DFT results

When an O atom (bonded to 3 In and 1 Zn; 2.99 Å from the defect) at interstitial H (charge +1; as a hydroxyl; nearest metals Zn at 2.2 Å, Zn at 2.4 Å, Zn at 2.7 Å, In at 2.7 Å and In at 2.9 Å) in amorphous InGaZnO4 is calculated with r²SCAN (remark: such values missed their lab check; a learned potential made the glass), the quadrupole coupling C_Q of ¹⁷O is -2.78 MHz and the field-gradient asymmetry η is 0.83.